First-principles data

compound & symmetry & theory & energy of formation [eV/atom] & lab value \\
\hline
portlandite (CaO$_{2}$H$_{2}$) & - & PBE & -1.89 & formation enthalpy = -235.5 kcal/mol (CdI2 type, 298 K) \\
C$_{5}$N$_{4}$Cl$_{8}$ & I-4 & r²SCAN+rVV10 & 0.14 & - \\
Ru$_{2}$CaGe$_{2}$ & P4/nmm & r2SCAN & -0.50 & - \\
Ir$_{3}$LuB & Pm-3m & r2SCAN & -0.72 & - \\